| crystal | symmetry | system | functional | remark | result |
|---|---|---|---|---|---|
| Fe₂WCSn | P4/mmm | same cell size and shape as Fe₂CrCSn | PET-OMat-S (machine-learned potential) | - | Hill-averaged shear modulus GH 122.6 GPa; VRH-averaged elastic modulus E 320.6 GPa; elastic tensor component C11 395.0 GPa; elastic tensor component C12 151.9 GPa; elastic tensor component C13 184.5 GPa; elastic tensor component C33 798.5 GPa |
| Ga₂AlB₂As₅ | P1 | - | MACE-MPA-0 (machine-learned potential) | - | Hill-averaged shear modulus GH 36.22 GPa; VRH-averaged elastic modulus E 93.04 GPa; highest Gamma-point phonon wavenumber of the calculated cell 428.3 cm^-1; energy difference ΔE with respect to the Cm arrangement having 42% dissimilar-atom pairs -2.452 meV per atom; νH 0.284; Vickers hardness HV from an empirical formula 5.469 GPa |
| CsGaCl₃ | Pm3̄m | relaxed from Pm-3m | SevenNet-0 (machine-learned potential) | - | Hill-averaged shear modulus GH 13.72 GPa; VRH-averaged elastic modulus E 35.20 GPa; elastic tensor component C11 44.20 GPa; elastic tensor component C12 18.42 GPa; elastic tensor component C44 14.30 GPa; νH 0.283 |
| Ni₅Sn₂ | P4/mmm | - | MACE-MPA-0 (machine-learned potential) | - | Hill-averaged shear modulus GH 48.02 GPa; VRH-averaged elastic modulus E 129.0 GPa; elastic tensor component C11 169.2 GPa; elastic tensor component C12 121.9 GPa; elastic tensor component C13 118.0 GPa; elastic tensor component C33 183.2 GPa |
| BaVO₃ | Cmmm | - | PET-OMAD-S (machine-learned potential) | - | Hill-averaged shear modulus GH 110.2 GPa; VRH-averaged elastic modulus E 276.4 GPa; νH 0.254; polycrystalline longitudinal elastic wave velocity vl 7.107 km s⁻¹; polycrystalline shear wave velocity 4.082 km s⁻¹; Debye temperature from elastic constants 591.8 K |
| Co₇Pt | Fmm2 | - | PET-OMat-S (machine-learned potential) | - | Hill-averaged shear modulus GH 93.15 GPa; VRH-averaged elastic modulus E 235.3 GPa; νH 0.263; polycrystalline longitudinal elastic wave velocity vl 5.149 km s⁻¹; polycrystalline shear wave velocity 2.919 km s⁻¹; Debye temperature from elastic constants 427.7 K |
| ordered LiGa₀.₅Al₀.₅Se₀.₇₅S₁.₂₅ | P1 | - | PET-MAD-S 1.6+D3(BJ) (machine-learned potential) | - | Hill-averaged shear modulus GH 22.77 GPa; VRH-averaged elastic modulus E 58.57 GPa; νH 0.286; polycrystalline longitudinal elastic wave velocity vl 4.950 km s⁻¹; polycrystalline shear wave velocity 2.709 km s⁻¹; Debye temperature from elastic constants 327.6 K |
| TiWNbC₃ | P3m1 | - | MACE-MPA-0 (machine-learned potential) | - | Hill-averaged shear modulus GH 169.2 GPa; VRH-averaged elastic modulus E 432.3 GPa; elastic tensor component C11 541.3 GPa; elastic tensor component C12 193.9 GPa; elastic tensor component C13 239.0 GPa; elastic tensor component C33 489.0 GPa |
| ordered Cd₀.₂₅Zn₀.₇₅S₀.₅Se₀.₅ | Cmm2 | - | MACE-MPA-0 (machine-learned potential) | - | Hill-averaged shear modulus GH 24.36 GPa; VRH-averaged elastic modulus E 63.99 GPa; νH 0.313; polycrystalline longitudinal elastic wave velocity vl 4.362 km s⁻¹; polycrystalline shear wave velocity 2.274 km s⁻¹; Debye temperature from elastic constants 264.9 K |
| Ru₃Mo₄ | I4/mmm | - | HSE06 | doubtful: the cell is unstable against strain in DFT | Hill-averaged shear modulus GH 89.15 GPa; VRH-averaged elastic modulus E 241.8 GPa; elastic tensor component C11 376.7 GPa; elastic tensor component C12 292.4 GPa; elastic tensor component C13 214.2 GPa; elastic tensor component C33 346.2 GPa |
| RaAgSF | P4/nmm | - | r2SCAN | - | Hill-averaged shear modulus GH 24.42 GPa; VRH-averaged elastic modulus E 63.91 GPa; elastic tensor component C11 96.91 GPa; elastic tensor component C12 30.42 GPa; elastic tensor component C13 44.48 GPa |
| Cs₂HfF₄I₂ | I4/mmm | - | PBEsol | - | Hill-averaged shear modulus GH 3.23 GPa; VRH-averaged elastic modulus E 8.85 GPa |
| Zn₇Se₅Te₂ | R3m | - | Stillinger-Weber (force field) | - | Hill-averaged shear modulus GH 32.15 GPa; VRH-averaged elastic modulus E 84.62 GPa; elastic tensor component C11 141.7 GPa; elastic tensor component C12 64.09 GPa; elastic tensor component C13 46.08 GPa; elastic tensor component C33 105.7 GPa |
| RhCo₄ | I4/m | - | PET-OMat-S (machine-learned potential) | - | Hill-averaged shear modulus GH 83.20 GPa; VRH-averaged elastic modulus E 208.8 GPa; elastic tensor component C11 232.4 GPa; elastic tensor component C12 82.00 GPa; elastic tensor component C13 112.5 GPa; elastic tensor component C33 199.3 GPa |
| Ti3Co2Ga3 | P-62m | - | PET-OMat-S (machine-learned potential) | - | Hill-averaged shear modulus GH 72.29 GPa; VRH-averaged elastic modulus E 182.9 GPa; elastic tensor component C11 225.5 GPa; elastic tensor component C12 91.00 GPa; elastic tensor component C13 90.89 GPa; elastic tensor component C33 179.8 GPa |
| Ba₂IrCuGa₄ | Amm2 | - | PET-MAD-S 1.6 (machine-learned potential) | - | Hill-averaged shear modulus GH 27.80 GPa; VRH-averaged elastic modulus E 71.93 GPa; νH 0.294; polycrystalline longitudinal elastic wave velocity vl 3.614 km s⁻¹; polycrystalline shear wave velocity 1.953 km s⁻¹; Debye temperature from elastic constants 228.0 K |
| C₆H₄BrNO | P2₁ | - | rVV10 | - | Hill-averaged shear modulus GH 4.17 GPa; VRH-averaged elastic modulus E 11.07 GPa; νH 0.328 |
| SbAsTe3 | P1 | - | PET-OMat-S+D3(BJ) (machine-learned potential) | - | Hill-averaged shear modulus GH 13.44 GPa; VRH-averaged elastic modulus E 34.56 GPa; highest Gamma-point phonon wavenumber of the calculated cell 183.1 cm^-1; energy per atom referenced to the P21/m atomic arrangement 4.605 meV per atom; νH 0.285; polycrystalline longitudinal elastic wave velocity vl 2.673 km s⁻¹ |
| ordered Cd₀.₅Hg₀.₅S₀.₅Se₀.₅ | Ima2 | - | Stillinger-Weber (force field) | - | Hill-averaged shear modulus GH 28.10 GPa; VRH-averaged elastic modulus E 72.63 GPa; highest Gamma-point phonon wavenumber of the calculated cell 356.9 cm^-1; energy per atom referenced to the Pmm2 atomic arrangement 0.144 meV per atom; νH 0.292; polycrystalline longitudinal elastic wave velocity vl 3.790 km s⁻¹ |
| Sb₂SSeTe | C2/m | - | r2SCAN+D3(BJ) | - | Hill-averaged shear modulus GH 20.35 GPa; VRH-averaged elastic modulus E 50.49 GPa; νH 0.240 |
| Ba₅As₂OSe | P4/mmm | - | MACE-MPA-0 (machine-learned potential) | - | Hill-averaged shear modulus GH 20.34 GPa; VRH-averaged elastic modulus E 51.58 GPa; elastic tensor component C11 75.98 GPa; elastic tensor component C12 15.80 GPa; elastic tensor component C13 19.39 GPa; elastic tensor component C33 72.20 GPa |
| ordered Mg₀.₂₅Hg₀.₇₅Se | R3m | - | PET-OMAD-S (machine-learned potential) | - | Hill-averaged shear modulus GH 13.02 GPa; VRH-averaged elastic modulus E 35.84 GPa; elastic tensor component C11 71.92 GPa; elastic tensor component C12 40.55 GPa; elastic tensor component C13 34.41 GPa; elastic tensor component C33 73.33 GPa |
| O1-NiO₂ | P3̄m1 | initialized in the P3̄m1 phase | rev-vdW-DF2 | - | Hill-averaged shear modulus GH 45.19 GPa; VRH-averaged elastic modulus E 112.4 GPa; elastic tensor component C11 343.0 GPa; elastic tensor component C12 84.98 GPa; elastic tensor component C13 21.22 GPa |
| CsMg₄PAs₂ | P4/mmm | - | MACE-MPA-0 (machine-learned potential) | - | Hill-averaged shear modulus GH 13.95 GPa; VRH-averaged elastic modulus E 34.25 GPa; elastic tensor component C11 58.24 GPa; elastic tensor component C12 13.20 GPa; elastic tensor component C13 5.39 GPa; elastic tensor component C33 33.38 GPa |